Simulation summary

| crystal | case | method | nearest-neighbor C-W distance (shortest) [angstrom] | net atomic charge of the C solute from Bader analysis [e] | increase in normal expansion over the pure, solute-free grain boundary [angstrom] |
|---|---|---|---|---|---|
| bcc W Σ9 (114)[11̄0] symmetrical tilt grain boundary containing C | solute in interstitial positions, 2.35 per nm² of boundary area | r2SCAN | 2.19 | -1.64 | 0.05 |